Calculated properties

compound  symmetry  theory  net magnetic moment μ [μB per atom]
(S4)(PF6)2  P-1  r2SCAN  0.00